Compound, Space group, System, experiment, Method, Remark, Result
Ni, "Fm-3m, no. 225", "(001)-oriented surface, 8.7 Å thick", Ni (Fm-3m): mean surface energy = 2.28 J/m² (crystal-vapor), MACE-MPA-0 (machine-learned potential), -, surface energy σ 3.3 J m⁻²
WMoSe2Te2, P3m1, -, -, rev-vdW-DF2, -, a-axis length 3.418 Å; unit-cell parameter c 13.54 Å
KBa, "Pm-3m, no. 221", -, -, r2SCAN+D3(BJ), -, "near-Fermi-level density of states (DOS, window half-width ≈ 0.4 eV) 1.407 states/eV per atom"
monoclinic Ga2O3, -, -, formation enthalpy = -1089 kJ/mol (298.15 K), PBE, doubtful: it includes the strain energy of another functional's geometry, formation energy per atom -1.8 eV atom⁻¹